Calculated properties

V3Mo2Rh (P4/mmm), (110) surface, 4.3 Å film by DFT-LDA → D(E) averaged from about 0.2 eV below to about 0.2 eV above E_F 1.377 states/eV per atom
Mn2Rh3Si (Cmmm), (010)-oriented surface, d_slab = 12.6 Å by DFT (PBEsol) → D(E) averaged from about 0.2 eV below to about 0.2 eV above E_F 0.586 states/eV per atom, spin polarisation in the vicinity of the Fermi level 35.30 %, highest spin moment of any atom 3.977 μ_B
ScNi4As2 (P42/mnm), (001)-oriented surface, d_slab = 7.4 Å by HSE06 hybrid DFT → D(E) averaged from about 0.2 eV below to about 0.2 eV above E_F 0.567 states/eV per atom
Ti3Fe2Ga (P4/mmm), (110)-oriented surface, d_slab = 6.2 Å by r2SCAN meta-GGA → D(E) averaged from about 0.2 eV below to about 0.2 eV above E_F 0.851 states/eV per atom
Ca3RhCu (Pmmn) by DFT (PBEsol) (remark: doubtful) → D(E) averaged from about 0.2 eV below to about 0.2 eV above E_F 0.558 states/eV per atom
Y4AgZn (P4/mmm) by LDA (VWN) → D(E) averaged from about 0.2 eV below to about 0.2 eV above E_F 1.437 states/eV per atom
La6Sn3O2 (I4/mmm), (101) surface, 4.8 Å film by BEEF-vdW → D(E) averaged from about 0.2 eV below to about 0.2 eV above E_F 1.290 states/eV per atom
Sn2SSe2Te (Imm2), (110) surface, 10.9 Å film by HSE06 hybrid DFT → D(E) averaged from about 0.2 eV below to about 0.2 eV above E_F 0.215 states/eV per atom
CuSn2 (Pnma), (001)-oriented surface, d_slab = 11.7 Å by DFT-LDA (remark: doubtful) → D(E) averaged from about 0.2 eV below to about 0.2 eV above E_F 0.483 states/eV per atom
Ru4RhAl5, (110) slab, ~9 Å thick ({310} of the parent cubic lattice) by rev-vdW-DF2 → D(E) averaged from about 0.2 eV below to about 0.2 eV above E_F 0.859 states/eV per atom
V5Ru2Fe (I4/mmm), (100)-oriented surface, d_slab = 4.1 Å by r2SCAN meta-GGA → D(E) averaged from about 0.2 eV below to about 0.2 eV above E_F 1.118 states/eV per atom
RhNi (I41/amd) by HSE06 hybrid DFT (remark: doubtful: a missing or small moment may come from starting with too little spin, or none) → D(E) averaged from about 0.2 eV below to about 0.2 eV above E_F 0.855 states/eV per atom
Rh4CoNi4 (I4/mmm), (110)-oriented surface, d_slab = 10.8 Å by r2SCAN meta-GGA → D(E) averaged from about 0.2 eV below to about 0.2 eV above E_F 1.065 states/eV per atom, spin polarisation in the vicinity of the Fermi level -48.76 %, highest spin moment of any atom 2.173 μ_B
FeNi6 (I4/mmm), (100)-oriented surface, d_slab = 6.1 Å by DFT (PBEsol) → D(E) averaged from about 0.2 eV below to about 0.2 eV above E_F 1.426 states/eV per atom, spin polarisation in the vicinity of the Fermi level -77.69 %, highest spin moment of any atom 2.914 μ_B
Ti3Au5 (P4/mmm) by r2SCAN meta-GGA → D(E) averaged from about 0.2 eV below to about 0.2 eV above E_F 0.594 states/eV per atom, spin polarisation in the vicinity of the Fermi level 23.71 %, highest spin moment of any atom 0.786 μ_B
NbCu2, (110) film, about 10 Å thick ({100} on the underlying cubic axes), with Ag for the outermost Cu by mBEEF → D(E) averaged from about 0.2 eV below to about 0.2 eV above E_F 0.725 states/eV per atom
AgAl3 (P4/nmm), (100)-oriented surface, d_slab = 10.1 Å by r2SCAN+D4 → D(E) averaged from about 0.2 eV below to about 0.2 eV above E_F 0.373 states/eV per atom
Ga4N2PAs (Cm) by HSE06 hybrid DFT → D(E) averaged from about 0.2 eV below to about 0.2 eV above E_F 0.065 states/eV per atom
Ti3Ir (Fm-3m), (110)-oriented surface, d_slab = 6.6 Å by rMS-RPBEl → D(E) averaged from about 0.2 eV below to about 0.2 eV above E_F 1.464 states/eV per atom
FeIr2Pd (R-3m), (11-20)-oriented surface, d_slab = 8.1 Å by HSE06 hybrid DFT → D(E) averaged from about 0.2 eV below to about 0.2 eV above E_F 0.643 states/eV per atom, spin polarisation in the vicinity of the Fermi level 1.70 %, highest spin moment of any atom 3.508 μ_B
ruthenium dinitride (RuN2) (Pnnm), (001)-oriented surface, d_slab = 4.0 Å by r2SCAN meta-GGA → D(E) averaged from about 0.2 eV below to about 0.2 eV above E_F 0.476 states/eV per atom
hafnium nitride (HfN) (P63/mmc), (10-10)-oriented surface, d_slab = 5.4 Å by DFT (PBEsol) → D(E) averaged from about 0.2 eV below to about 0.2 eV above E_F 0.494 states/eV per atom
PdIn2 (Fm-3m), (111)-oriented surface, d_slab = 11.0 Å by HISS (remark: doubtful) → D(E) averaged from about 0.2 eV below to about 0.2 eV above E_F 0.518 states/eV per atom
CaLaNi4Ge2 (P-6m2), (11-20)-oriented surface, d_slab = 8.1 Å by r2SCAN+rVV10 (remark: doubtful) → D(E) averaged from about 0.2 eV below to about 0.2 eV above E_F 0.738 states/eV per atom
Ga4AlPSb4 (R3m) by DFT (PBEsol) → D(E) averaged from about 0.2 eV below to about 0.2 eV above E_F 0.039 states/eV per atom, arithmetic mean of the Voigt and Reuss shear moduli 31.50 GPa, E_VRH 79.54 GPa, single-crystal elastic constant C11 100.9 GPa, single-crystal elastic constant C12 35.64 GPa, single-crystal elastic constant C13 29.17 GPa
NiAs-type CoS (P63/mmc), (10-10) surface, 14.3 Å film by rev-vdW-DF2 → D(E) averaged from about 0.2 eV below to about 0.2 eV above E_F 0.853 states/eV per atom
TaIrCo (P63/mmc), (10-10)-oriented surface, d_slab = 7.3 Å by r2SCAN meta-GGA → D(E) averaged from about 0.2 eV below to about 0.2 eV above E_F 0.628 states/eV per atom
RhAuIn4, (101) slab, approximately 7 Å thick, {111} in cubic notation, with aluminum replacing the outermost indium by DFT (PBEsol) (remark: doubtful) → D(E) averaged from about 0.2 eV below to about 0.2 eV above E_F 0.607 states/eV per atom
PrRu2P2 (I4/mmm) by OFR2 → D(E) averaged from about 0.2 eV below to about 0.2 eV above E_F 0.694 states/eV per atom, spin polarisation in the vicinity of the Fermi level 39.19 %, highest spin moment of any atom 1.906 μ_B
Zr3RuO (Cmcm) by HSE06 hybrid DFT → D(E) averaged from about 0.2 eV below to about 0.2 eV above E_F 0.368 states/eV per atom
hafnium ditelluride (HfTe2) (R-3m) by MS2 → D(E) averaged from about 0.2 eV below to about 0.2 eV above E_F 0.238 states/eV per atom, average band velocity magnitude at E_F 4.519 10⁵ m/s
SrAu2Zn2 (I4/mmm), (100) surface, 6.3 Å film by HSE06 hybrid DFT (remark: doubtful) → D(E) averaged from about 0.2 eV below to about 0.2 eV above E_F 0.339 states/eV per atom